Calculated properties

formula, symmetry, system, functional, result
YFe2Ge2, "I4/mmm, #139", -, r²SCAN, volume per atom 17 Å3/atom
Cu2Au, "Cmcm, #63", -, r²SCAN, bulk modulus B 159 GPa
K3Tl3SnO8, "R-3m, #166", -, "r²SCAN for the defects, against the other code's G0W0 band edges", p-type pinning level above the G0W0 valence band edge 1.63 eV; E_CBM(G0W0) − EF at the n-type doping limit 0.31 eV
(10-12)-oriented KCaPt6B2 surface, "P6/mmm, #191", -, r²SCAN+rVV10, surface energy σ 1.4 J m-2
(-111)-oriented CoNi7Si8 surface, "P-1, #2", non-spin-polarized, GGA-PBEsol, surface energy σ 2.0 J m-2
NaNi6Ge4, "P-6m2, #187", -, r²SCAN, rms Fermi velocity 3.90 10⁵ m/s; unscreened plasma frequency along a 2.83 eV; intraband plasma frequency for b-axis polarisation 2.83 eV; plasma frequency along the c axis 3.99 eV
W24Mo7Sb, "Fm-3m, #225", -, r²SCAN, shear modulus 148 GPa; tensile modulus 383 GPa
PtIn32As7P24, Cmm2, -, r²SCAN+rVV10, bulk modulus B 67 GPa
(100)-oriented TaGe surface, "P2_13, #198", slab: large, RPBE, E_ads(H) from RPBE -0.35 eV
AgCuMgSnTe4, "I-4, #82", -, r²SCAN+rVV10, shear modulus 16 GPa; tensile modulus 43 GPa
Nb2Se9, "P-1, #2", -, r²SCAN+rVV10, calculated energy gap 0.9 eV
(111)-oriented ScC surface, "Pnma, #62", -, GGA-PBEsol, work function Φ 3.0 eV